First-principles data

Within PBEsol ΔSCF on HSE06 geometries, an added P atom (bonded to 3 C at 1.89 to 1.92 Å; 0.5 Å into the 4H-SiC from the interface at the Si face (0001) of 4H-SiC) at a Si dangling bond (backed by three C) with P in place of the Si (charge 0; 0.5 Å into the 4H-SiC from the interface at the Si face (0001) of 4H-SiC) in a stack of SiO<sub>2</sub> on the {0001} faces of 4H-SiC (structural model 3) (remark: atoms' shifts narrowly missed their lab check; one small model of the interface) is found to have a P 2p3/2 CEBE (zero at E<sub>V</sub> of 4H-SiC, scale calibrated to one measured line) of 129.17 eV.